Calculated properties

Li2O (lithium oxide) (Fm-3m) by HISS => theoretical minimum direct energy gap 8.248 eV
Ni3Si (nickel silicide) (Pm-3m), rhodium atom occupying a nickel lattice site (Rh_Ni), 1 in 24 by DFT (r2SCAN) => unit-cell edge length a 3.480 Å, average distance from the dopant site to its 12 nearest neighbors 2.504 Å, relative change in volume per atom 1.383 %